Simulation summary

crystal	symmetry	functional	remark	alloy formation enthalpy from the Immm parent compounds BaSrAu$_{4}$ and CaSrAu$_{4}$ [meV atom⁻¹]
monoclinic ordered Ba$_{0.25}$Ca$_{0.25}$Sr$_{0.5}$Au$_{2}$	C2/m	PET-OMat-S (machine-learned potential)	doubtful: the cell and its end members may not have kept one structure	12.07